compound	symmetry	method	maximum Pockels coefficient r_max [pm/V]	maximum electro-optic figure of merit n³r [pm/V]	maximum n³r/ε with ε along the applied field [pm/V]
SrAl2Te4	I422, No. 97	r²SCAN and r²SCAN+rVV10	0.11	1.97	0.20
Ge3Si13	P1, No. 1	r2SCAN	0.02	0.90	0.07